Computed values

Calculations on a bilayer with WSe2 on top of ZrS3 with r2SCAN+rVV10 with HSE06 band edges yield a conduction band discontinuity ΔE_c (positive if higher in the top layer) of 1.06 eV.
With r2SCAN+rVV10 with HSE06 band edges, we obtain for a bilayer with ZrSeS on top of W0.5Mo0.5Se2 a conduction band discontinuity ΔE_c (positive if higher in the top layer) of -1.14 eV.
Calculations on a bilayer with LaOBr on top of MoS2 with r2SCAN+rVV10 with HSE06 band edges yield a conduction band discontinuity ΔE_c (positive if higher in the top layer) of 1.80 eV.
With r2SCAN+rVV10 with HSE06 band edges, we obtain for a bilayer with InOBr on top of arsenene a conduction band discontinuity ΔE_c (positive if higher in the top layer) of -0.701 eV.
Calculations on a bilayer with InSe on top of MoTeS with r2SCAN+rVV10 with HSE06 band edges yield a conduction band discontinuity ΔE_c (positive if higher in the top layer) of 0.663 eV.
With r2SCAN+rVV10 with HSE06 band edges, we obtain for PdS2 on ZrS2 a conduction band discontinuity ΔE_c (positive if higher in the top layer) of 0.949 eV.
With r2SCAN+rVV10 with HSE06 band edges, we obtain for MoSi2N4 on GeS a conduction band discontinuity ΔE_c (positive if higher in the top layer) of -0.500 eV.
Calculations on WSeTe on SnS with r2SCAN+rVV10 with HSE06 band edges yield a conduction band discontinuity ΔE_c (positive if higher in the top layer) of -0.250 eV.
With r2SCAN+rVV10 with HSE06 band edges, we obtain for a bilayer with WSeTe on top of ZrS2 (remark: unreliable, as it has next to no gap) a conduction band discontinuity ΔE_c (positive if higher in the top layer) of 1.32 eV.
With r2SCAN+rVV10 with HSE06 band edges, we obtain for a bilayer with WSeTe on top of W0.25Mo0.75Te2 a conduction band discontinuity ΔE_c (positive if higher in the top layer) of 0.463 eV.
With r2SCAN+rVV10 with HSE06 band edges, we obtain for MoSi2N4 on MoTe2 a conduction band discontinuity ΔE_c (positive if higher in the top layer) of 0.0749 eV.
With r2SCAN+rVV10 with HSE06 band edges, we obtain for a bilayer with PtSTe on top of W0.5Mo0.5Se2 a conduction band discontinuity ΔE_c (positive if higher in the top layer) of -0.123 eV.
Calculations on a bilayer with BiBrTe on top of GaS with r2SCAN+rVV10 with HSE06 band edges yield a conduction band discontinuity ΔE_c (positive if higher in the top layer) of -0.981 eV.
Calculations on Bi2Te3 on WS2 with r2SCAN+rVV10 with HSE06 band edges yield a conduction band discontinuity ΔE_c (positive if higher in the top layer) of -1.22 eV.
With r2SCAN+rVV10 with HSE06 band edges, we obtain for a bilayer with HfS3 on top of WSeTe (remark: unreliable, as it has next to no gap) a conduction band discontinuity ΔE_c (positive if higher in the top layer) of -1.40 eV.
Calculations on a bilayer with W0.5Mo0.5S2 on top of SnSe2 with r2SCAN+rVV10 with HSE06 band edges yield a conduction band discontinuity ΔE_c (positive if higher in the top layer) of 1.04 eV.
Calculations on a bilayer with MoSTe on top of PtSe2 with r2SCAN+rVV10 with HSE06 band edges yield a conduction band discontinuity ΔE_c (positive if higher in the top layer) of 0.655 eV.
With r2SCAN+rVV10 with HSE06 band edges, we obtain for a bilayer with WS2 on top of ZrSe2 a conduction band discontinuity ΔE_c (positive if higher in the top layer) of 1.09 eV.
With r2SCAN+rVV10 with HSE06 band edges, we obtain for a bilayer with PbO on top of GaS a conduction band discontinuity ΔE_c (positive if higher in the top layer) of 1.72 eV.
With r2SCAN+rVV10 with HSE06 band edges, we obtain for a bilayer with WTeS on top of ZrSe2 a conduction band discontinuity ΔE_c (positive if higher in the top layer) of 0.514 eV.
Calculations on a bilayer with WTeSe on top of WS2 with r2SCAN+rVV10 with HSE06 band edges yield a conduction band discontinuity ΔE_c (positive if higher in the top layer) of -0.100 eV.
With r2SCAN+rVV10 with HSE06 band edges, we obtain for a bilayer with CdI2 on top of SnS2 a conduction band discontinuity ΔE_c (positive if higher in the top layer) of 1.37 eV.
Calculations on a bilayer with InOCl on top of MgAl2S4 with r2SCAN+rVV10 with HSE06 band edges yield a conduction band discontinuity ΔE_c (positive if higher in the top layer) of -1.58 eV.
Calculations on a bilayer with GeS on top of HfS2 with r2SCAN+rVV10 with HSE06 band edges yield a conduction band discontinuity ΔE_c (positive if higher in the top layer) of 1.60 eV.